First-principles data

reaction Si3H8* → SiH3SiH2SiH2* + H* on Si-terminated NiSi2(111) precovered with 1.7 PF3 per nm², cell cross-section 1.15 nm^2 | RPBE//rev-vdW-DF2 (remark: only an estimate, as no saddle converged; it binds differently on the clean surface) | TS energy shift, covered minus clean surface, gas-referenced -0.17 eV
InGaZnO4 (P2/m), Al on Ga's site next to Li on Zn's site, with its cations ordered, net spin 1 μB at charge 0 and 0 μB at charge -1 | HSE (remark: the pair isn't bound at some charges; the carrier changes its orbital on the way; from an extrapolated curve; such barriers missed their lab check, and real ones can be far lower) | Marcus barrier for electron capture in charge state 0 0.49 eV | classical hole capture barrier at charge -1 from the configuration coordinate diagram 0.05 eV | activation barrier for capture of a hole at charge -1, Marcus model 0.07 eV
bare Si0.5Ge0.5(100), with buckled dimers (p(2×2)), Cl atom (bonded to Si of the surface) of reacted TiCl4 (split into Cl3Ti (on Ge and Si) and Cl (on Si)), coverage 0.82 per nm² | r2SCAN ΔSCF on r2SCAN+rVV10 geometries (remark: not checked against measurements; one random arrangement of the alloy; other products may be lower) | Cl 2p3/2 core-level shift (CLS) from the line of Cl bound to Ti in gas-phase TiCl4 -2.37 eV | initial-state contribution to the Cl 2p3/2 core-level shift relative to Cl bonded to Ti in gas-phase TiCl4 -0.76 eV | final-state contribution to the Cl 2p3/2 core-level shift relative to Cl bonded to Ti in gas-phase TiCl4 -1.61 eV
one H atom captured in an O vacancy in a-InSnZnO_x (In:Sn:Zn = 4:1:1) | HISS (remark: a learned potential made the glass; not checked against measurements) | σ(ΔE) over sites per H for vacancy filling from H2(g), q_empty = 0, q_filled = +1, EF = E_CBM 0.35 eV | σ(ΔE) over sites per H for vacancy filling from H2(g), q_empty = +2, q_filled = +1, EF = E_CBM 0.51 eV